r²SCAN+rVV10 run on Ba2CaH6 (Pnma, No. 62) finished: net spin moment = 0.0 μB/atom
DFT (r2SCAN) run on Lu15Co16Ni17 (F-43m) finished: mass per unit volume = 11.00 g cm⁻³, decomposition energy (negative if stable) = 35 meV atom⁻¹, E_coh per atom = 4.88 eV atom⁻¹, N(EF) = 0.64 per eV per atom
DFT (r2SCAN) run on La3AgSnS7 (P6_3, No. 173) finished: bulk modulus = 61 GPa
DFT (r2SCAN) run on La6Ti5TcSb5AsO36 (C2) (remark: the magnetic order is undecided) finished: net spin moment = 0.1 μB/atom